First-principles data

Calculations on Al2NP in P-6m2 with rev-vdW-DF2 yield a volume of 16.6 Å³/atom.
With PET-OMat-S (machine-learned potential), we obtain for Co5Ni4Mn in P3m1, #156 ([1-100] axis strained uniaxially by +3%) a volume of 10.9 Å³/atom.
Calculations on ordered Na0.5Li0.5AlS2 in C222_1, #20 with MACE-MPA-0 (machine-learned potential) yield a volume of 22.3 Å³/atom.
Calculations on defect chalcopyrite In2CdSe4 in I-4, #82 with AM05 yield a volume of 29.0 Å³/atom.
Calculations on WMo3Te8 in Imm2 with rev-vdW-DF2 yield a volume of 25.4 Å³/atom.
With PET-MAD-S 1.6 (machine-learned potential), we obtain for CrW2O9 in Cmmm, #65 a volume of 14.2 Å³/atom.
With DFT (PBE), we obtain for ordered Hf0.25Ti0.75O2 in Cm, #8 (pressurized to 10 GPa) a volume of 12.1 Å³/atom.
Calculations on ordered Sn0.5Si0.5O2 in P2_1, #4 with MACE-MPA-0 (machine-learned potential) yield a volume of 15.7 Å³/atom.